First-principles data

dissociative ionization of gas-phase IrCl(OH) by electron impact to give Ir(OH)⁺ + Cl + 2e⁻ by PBE0-D3(BJ)//ωB97X-D3(BJ) (remark: not checked against measurements) => 0 K thermochemical threshold energy 12.71 eV
(10-10) surface of AlN with one NH2 group bonded to each outermost aluminum and one hydrogen atom to each outermost nitrogen, band of the N-H stretch of weakly hydrogen-bonded NH bonded to three Al (2 modes per cell) at the reacting site before the step N-H* + SiMe3(NMe2) → N-SiMe3* + HNMe2, 0.9 nm² cell by GGA-PBEsol (remark: not checked against measurements) => out-of-plane IR intensity per cell 46 km/mol
amorphous indium gallium zinc oxide with an atomic ratio of In:Ga:Zn = 2:1:3, Ga atom (bonded to 4 O; 3.21 Å from the defect) at an O vacancy holding two H (charge 0; as two H on metals; the missing O was bonded to 1 In, 1 Ga and 2 Zn; nearest metals Ga at 1.9 Å, Zn at 2.1 Å, Zn at 2.1 Å, In at 2.4 Å and Zn at 3.3 Å) by LAK on r2SCAN geometries (remark: such values missed their lab check; a learned potential made the glass) => ⁷¹Ga QCC (C_Q) 9.8 MHz
hydrogenated amorphous silicon carbide (SiC:H) with 42% H (modelled as Si40C44H60), reaction Si-H + HCl → Si-Cl + H2 of one molecule with one Si-H bond, at one 1.49 Å bond picked for a low transition state, with the attacked Si bonded to 1 H and 3 C, and the leaving H to 1 Si by r2SCAN+rVV10 (remark: the glass is a bond-switching model) => zero-point energy correction to the pre-reaction complex energy (relative to the free gas and the empty glass) 0.05 eV, zero-point energy correction to the transition-state energy relative to the free gas and the empty glass 0.00 eV, vibrational zero-point term in the reaction energy (starting from the free molecule and the gas-free glass, ending with the by-product as free gas) -0.10 eV
gaseous SiCl3(Me-amd)⁺, doublet, cation of: trichloro(N,N'-dimethylacetamidinato)silane by ωB97X-D3(BJ) => highest Hirshfeld spin population among the chlorine atoms 0.01, Hirshfeld spin population on the N,N'-dimethylacetamidinato ligand 0.96
Ti2N in P42/mnm, O trapped at a vacancy of N, O next to 6 Ti by r2SCAN+rVV10 on rescaled r2SCAN geometries (remark: not checked against measurements) => binding energy of interstitial oxygen to the vacancy excluding ZPE (positive for attraction) 1.70 eV, zero-point-corrected vacancy binding energy E_bind of interstitial O (ZPE from r2SCAN, positive when binding is favorable) 1.69 eV
the reaction CH3NC(CH3)(O)NCH3* → Me-amd* + O* on Ni(111), Me-amd: N,N'-dimethylacetamidinate by harmonic transition-state theory on r2SCAN+rVV10//rev-vdW-DF2 (remark: the same calculation in rev-vdW-DF2 missed its lab check on barriers) => decadic logarithm of the forward rate coefficient in s⁻¹ at 200 °C 12.2, decadic logarithm of the forward rate coefficient in s⁻¹ at 300 °C 12.5, decadic logarithm of the forward rate coefficient in s⁻¹ at 400 °C 12.6, 300 °C reverse rate constant per site at unit coverages, log10(k/s⁻¹) -0.7
cubic boron arsenide in F-43m, Cr_B defect, in the growth that favours it most, with chemical potentials relative to the elements of -0.83 eV for Cr and -0.24 eV for B by r2SCAN with HSE06 band edges (remark: not checked against measurements) => defect formation energy at the valence band maximum (q = +1) 2.91 eV, defect formation energy at the valence band maximum (q = 0) 3.55 eV, defect formation energy at the valence band maximum (q = -1) 5.47 eV, defect formation energy at the valence band maximum (q = -2) 7.16 eV, defect formation energy with EF halfway between the VBM and CBM 3.55 eV
180° domain wall on (010) in ferroelectric orthorhombic Pca2_1 Hf0.5Zr0.5O2 with Si substituted for Hf at the wall, with the tetragonal pattern kept and the polar layers in register, cations ordered in planes that alternate along c, at +1% biaxial strain across the polar axis, charge 0, defect at (0, 0, 0) of the non-polar parent's cell, one defect per 53 Å² of wall by r2SCAN+rVV10 (remark: not checked against measurements; the defect partly reverses its neighbours; the wall slides freely from some places) => defect–domain-wall binding energy (positive = attractive) 0.840 eV
Mn–Y pair (neutral atoms, isolated), lowest electronic state found, classical scattering by the repulsive part of the potential, by centre-of-mass energy by scalar-relativistic LDA (remark: not checked against measurements) => momentum transfer cross-section σmt at a collision energy of 100 eV 3.58 Å², momentum transfer cross-section σmt at a collision energy of 300 eV 2.33 Å², momentum transfer cross-section σmt at a collision energy of 1000 eV 1.32 Å², momentum transfer cross-section σmt at a collision energy of 3000 eV 0.673 Å²
CH2CNC* → CH2C* + CN* on Co(0001) by rev-vdW-DF2 (remark: not checked against measurements) => ΔrE for separately adsorbed species -0.82 eV
Sc-doped layered hexagonal AlN (8.33% of cation sites, layers held flat), clamped to the wurtzite phase's (0001) plane at -3% biaxial strain, one quasi-random Al44Sc4N48 cell by HSE06 on r2SCAN+rVV10 geometries (remark: this method missed its lab check) => computed Eg (counting any defect levels) 3.98 eV
bare (100) face of TiN, MoCl5 adsorbed on a full inhibitor layer of methanethiol (bound by MeSH → CH3S* + ½ H2; 6.2 per nm²), 1.78 nm² cell by r2SCAN+rVV10 (remark: it binds more strongly between the inhibitors; its electronic state is in doubt; the adsorbed precursor is ionized, so this holds only at about one per cell) => closest Mo···H contact, Mo of the molecule to H of an inhibitor 2.84 angstrom, z-position of the precursor Mo relative to the top heavy atom of the undisturbed layer 2.3 angstrom, adsorbate net charge from Bader analysis -0.78 e
amorphous indium gallium zinc oxide with an atomic ratio of In:Ga:Zn = 2:1:1, O atom (bonded to 2 In and 1 Zn at 1.94 to 2.09 Å), defect-free, quenched sample 5 by HSE06 on r2SCAN geometries (remark: such values missed their lab check; a learned potential made the glass) => C_Q(¹⁷O) 4.70 MHz
gaseous CuClBr, name: bromochlorocopper by r2SCAN-D4//ωB97X-D3(BJ) => vertical ionisation energy (VIE) 10.23 eV
clean copper (111) surface, reaction [C5H4N]* + Hf(NMe2)4 → NMe2* + [C5H4N]Hf(NMe2)3* (Hf(NMe2)4 = tetrakis(dimethylamido)hafnium) at a full inhibitor layer of pyridine (bound by pyridine → C5H4N* + ½ H2; 4.7 per nm²), less one molecule per cell,, 1.48 nm² cell by rev-vdW-DF2//r2SCAN+rVV10 (remark: not checked against measurements; from a constrained structure, not a true saddle) => apparent barrier (transition state vs. separated reactants) 1.19 eV, transition-state energy relative to the adsorbed state 1.96 eV
gas-phase reaction PMe3 + HF → PMe2F + CH4 by PBE0-D3(BJ) (remark: not checked against measurements; the barrier from the reactants' complex may be much higher) => ΔH^‡ at 298 K for one step, referenced to isolated reactants 238.1 kJ/mol, activation entropy at 298 K and 1 bar for a single step, relative to separated reactants -128 J/(mol K)
amorphous indium gallium zinc oxide with an atomic ratio of In:Ga:Zn = 2:2:1, Ga atom (bonded to 4 O at 1.79 to 1.87 Å), defect-free, quenched sample 1 by r2SCAN with semicore states (remark: such values missed their lab check; a learned potential made the glass) => ⁷¹Ga QCC (C_Q) 16.1 MHz
amorphous indium gallium zinc oxide with an atomic ratio of In:Ga:Zn = 1:1:4, Zn atom (neighbours O at 1.97, 2.01 and 2.02 Å; H at 1.62 Å; nearest metal Zn at 2.82 Å; 1.62 Å from the defect) at an O vacancy holding two H (charge 0; as two H on metals; the missing O was bonded to 1 In and 3 Zn; nearest metals Zn at 1.9 Å, Zn at 2.1 Å, Zn at 2.3 Å, In at 2.6 Å and Zn at 3.1 Å) by r2SCAN ΔSCF (remark: not checked against measurements; a learned potential made the glass) => Zn 2p core-level binding energy shift relative to the Zn average in the defect-free film 0.40 eV
α-alumina, (O_i + O_i) complex, charge +1, spin 1/2, about C1 symmetry, nucleus: Al with 6 O at 1.77 to 1.98 Å, 1.77 Å from the atom with the most spin by HSE => aluminum-27 nuclear quadrupole coupling eQV_zz/h -12.1 MHz, η_EFG 0.26, ∫(ρ↑ − ρ↓) dV over the atom's Voronoi cell -0.005 electrons, site-projected net spin of s character (PAW sphere) -0.002 electrons, site-projected net spin of p character (PAW sphere) -0.004 electrons
monoclinic IGZO in P2/m, (Mg_Zn + O_i) complex, Ga and Zn ordered in rows, charge +1, spin 1/2, about Cs symmetry, nucleus: O with 2 Ga at 1.86 to 2.14 Å, 1 Mg at 1.97 Å and 1 Zn at 1.98 Å, 2.58 Å from the atom with the most spin, mean of 2 alike by r2SCAN on HSE06 geometries (remark: in a test radical the isotropic part was over 25% off the all-electron value) => isotropic hyperfine parameter a for ¹⁷O -8.54 MHz, anisotropic ¹⁷O hyperfine coupling constant b (A∥ = a + 2b) -8.21 MHz
monolayer WS2 with an adsorbed Ag_6 cluster, lowest form found, unreacted with the surface by r2SCAN+rVV10 (remark: this method missed its lab check) => Eb/n relative to isolated adatoms (positive = attractive) 1.22 eV, formation energy per atom relative to the bulk metal 1.25 eV, per-atom atomisation energy of the adsorbed cluster into gas-phase atoms, leaving the clean slab 1.92 eV, energy cost of dividing into two surface-bound clusters with 4 and 2 atoms 2.32 eV, energy cost of dividing into two surface-bound clusters with 3 and 3 atoms 2.63 eV
Pca2₁ HfO2 with 3.12% Ca on cation sites, compensated by vacancies on 1.56% of O sites, (111) film at 0% biaxial strain, one quasi-random Hf31CaO63 cell, single domain, axis 1 the long one and 3 along the polarization as counted from fluorite by r²SCAN (remark: not checked against measurements) => elastic stiffness coefficient c44 (Voigt notation) 91 GPa, elastic stiffness coefficient c55 (Voigt notation) 84 GPa, elastic stiffness coefficient c66 (Voigt notation) 123 GPa
C_Si in C54-TiSi2(131) (Si/Ti termination, site depth 2.8 Å), axes a < b < c, C relaxes off the site by rev-vdW-DF2 => height h of C above the top atoms of the bare surface -3.23 angstrom, off-center displacement of C 1.75 angstrom, closest carbon–silicon contact distance 1.92 angstrom, closest carbon–titanium contact distance 2.36 angstrom, net charge on carbon (Bader partitioning) -2.32 e, maximal displacement magnitude among host atoms 0.30 angstrom